Computed values

Formula  Space group  System  Functional  Remark  Result
zircon (ZrSiO4)  -  (v_O + Y_Zr) complex, ground-state structure at each charge state q  HSE06  not checked against measurements  change in charged-state formation energy at EF = VBM, q = +1, hydrostatic ΔV/V = -1.5% 158 meV; change in charged-state formation energy at EF = VBM, q = +1, hydrostatic ΔV/V = +1.5% -171 meV; change in defect formation energy at -2% biaxial strain in the (001) plane for charge state +1, with the Fermi level at the VBM 200 meV; change in defect formation energy at +2% biaxial strain in the (001) plane for charge state +1, with the Fermi level at the VBM -225 meV; formation enthalpy change of the defect in charge state +1 with uniaxial loading along [100] to -1% strain, preferred orientation, Fermi energy at the valence-band edge -3 meV; formation enthalpy change of the defect in charge state +1 with uniaxial loading along [100] to +1% strain, preferred orientation, Fermi energy at the valence-band edge -116 meV
amorphous In-Zn oxide (In:Zn = 5:1)  -  O atom (of a hydroxyl; neighbours In at 2.24 Å (which has 6 O), In at 2.27 Å (6 O), In at 2.33 Å (6 O); H at 1.007 Å; 1.01 Å from the defect) at interstitial H (charge +1; as a hydroxyl; nearest metals Zn at 2.2 Å, In at 2.5 Å, In at 2.5 Å, Zn at 2.7 Å and In at 2.8 Å), 1 eV broadening, energy scale calibrated to ZnO's measured peak  LAK with a full core hole on r²SCAN geometries  not checked against measurements; a learned potential made the glass  O K-edge absorption cross section at the 1st of 3 peaks 0.92 Mb; peak absorption cross section at the oxygen K edge (2nd peak out of 3) 1.02 Mb; O K-edge XANES peak cross-section (peak 3 of 3) 1.19 Mb
amorphous In-Ga-Zn oxide (In:Ga:Zn = 1:4:1)  -  O atom (neighbours Ga at 1.84 Å (which has 4 O), Ga at 1.88 Å (4 O), In at 2.15 Å (6 O)), defect-free, quenched sample 8, 1 eV broadening, energy scale calibrated to ZnO's measured peak  r²SCAN with a full core hole  such values missed their lab check; a learned potential made the glass  onset energy of the oxygen K-edge NEXAFS spectrum at the 0.25 Mb level 532.38 eV; O K-edge absorption centroid position in the 528–548 eV window 538.54 eV; O K-edge XANES peak energy (peak 1 of 2) 534.3 eV; absorption peak position E_peak at the O K edge (peak 2 of 2) 537.9 eV
c-BN  -  Cu-on-B substitution, charge -1, spin 1/2, about Cs symmetry, nucleus: B with 4 N at 1.51 to 1.59 Å, 2.58 Å from the atom with the most spin, mean of 2 alike, the lower in isotropic coupling's size of 2 such  r²SCAN on HSE06 geometries  in a test radical the isotropic part was over 25% off the all-electron value  a_iso(¹¹B) -4.07 MHz; b(¹¹B) (A∥ = a + 2b) 0.95 MHz
an As vacancy with added O near the interface of Al2O3 on Ga-terminated GaAs(001)  -  1.7 Å into the GaAs from interface 1, the upper cation-terminated (001) face of GaAs against Al2O3  HISS  one site in one model; the same calculation in HSE06 missed its lab check  Et − Ev (+1/-1), GaAs 1.31 eV
initially bare Cu(111), then modified (added F: 9.1 per nm²)  -  recoil ejection of F from the surface, kick along the outward normal to the F atom, which has 3 F-Cu bonds to the surface and is outermost, 0.66 nm² cell at 0 K, one trajectory after a recoil of 4.12 eV  r²SCAN molecular dynamics  -  backward pull on the F atom 8.55 fs into the trajectory 2.77 eV/Å; backward pull on the F atom 19.05 fs into the trajectory 2.24 eV/Å; backward pull on the F atom 33.12 fs into the trajectory 1.01 eV/Å; backward pull on the F atom 47.94 fs into the trajectory 0.44 eV/Å; backward pull on the F atom 67.54 fs into the trajectory 0.23 eV/Å
amorphous oxide with a metal composition of In:Ga:Zn = 4:1:1  -  In atom (neighbours O at 2.14, 2.14, 2.15, 2.19 and 2.22 Å; H at 2.06 Å; nearest metal In at 3.19 Å; 2.06 Å from the defect) at an O vacancy holding one H (charge +1; as H on metal; the missing O was bonded to 3 In; nearest metals In at 2.1 Å, In at 2.2 Å, In at 2.2 Å, In at 3.0 Å and In at 3.5 Å)  HSE06 ΔSCF on r²SCAN geometries  not checked against measurements; a learned potential made the glass; without the cell's charged background, about 0.2 eV higher per unit of positive charge  ΔBE(In 3d) relative to the In mean in the defect-free film 0.31 eV
F-terminated m-ZrO2(-111) (18.0 F nm⁻²)  -  top Zr atom (originally bonded to 6 F; already out on the surface, 6.4 Å from its lattice site) carrying 3 Cl (the surface has 3 F fewer), on a reconstructed surface, cell area 1.33 nm²  r²SCAN+rVV10  the surface has many rebuilt forms, and lower ones may exist; the surface is metastable, as it has a lower form  atomic charge of Zr from Bader analysis 2.55 e; combined Bader charge of the ligands -1.76 e; outward displacement Δz of the zirconium atom 0.01 Å; minimum bond length of the Zr atom to the surface 2.20 Å; remaining surface coordination of the Zr atom, ligands excluded 3
five-coordinate site of α-AlF3(01-12)  -  ligand transfer F* + Zn(C2H5)2 → C2H5* + ZnF(C2H5), which hands C2H5 to a top Al atom (originally bonded to 5 F), 1.92 nm² supercell  ωB97M-V//r²SCAN+rVV10  r2SCAN+rVV10 missed its lab check on barriers; a lower path may exist  activation energy from the adsorbed state 0.64 eV; ETS relative to the separated reactants -0.68 eV; reverse activation barrier relative to the adsorbed products 0.04 eV
carbon-doped InAlP2 (P-4m2) with [C_In] = 1.4×10²¹ cm⁻³ (12.5% of that sublattice)  -  ordered alloy, neutral dopants (periodic supercell), pristine r2SCAN lattice, site symmetry Cs, spin-orbit coupling excluded  LAK on r²SCAN geometries  not checked against measurements; another form is close in energy, and other methods may prefer it  computed band center of the minority-spin C p states within the gap relative to E_VBM 1.58 eV; computed minority-spin C p in-gap band minimum relative to the VBM 1.36 eV; computed top of the minority-spin-channel C p defect band in the gap, referenced to the VBM 1.68 eV; filling of the minority-spin C p level in the gap 0.0 %; fraction of the minority-spin C p in-gap state localized on C 36 %
RuAl(110) with 9.0 F per nm² on its terrace  -  etch step *RuF3 + *F → RuF4(g) (the Ru is an adatom, and takes F from the terrace), 1.00 nm² supercell  r²SCAN+rVV10  not checked against measurements; a structure isn't fully relaxed; includes a rearrangement of the surface; its electronic state is in doubt; other bonds change too; r2SCAN+rVV10's magnetism here may be an artefact; the open-shell product is less sure; the saddle may be that of another motion  Ea,overall (largest rise from any state to a later one, incl. desorption) 5.88 eV
beta-gallium oxide  C2/m  (O_i + In_Ga) complex, charge -1, spin 1/2, on the Ga site with 6 O at a mean 2.00 Å, about C1 symmetry, nucleus: Ga with 6 O at 1.85 to 2.10 Å, 3.36 Å from the atom with the most spin  DD-PBE0 on HSE06 geometries  this charge is never the stable one  ⁶⁹Ga quadrupolar coupling constant CQ -25.7 MHz; Voronoi spin population of the atom -0.002 electrons